1. SnSi5C6 (No. 156): PW91 average electron effective mass 0.42 mₑ
2. WMoS4 (No. 187), +1% uniaxial strain along [11-20]: optB88-vdW average electron effective mass 0.72 mₑ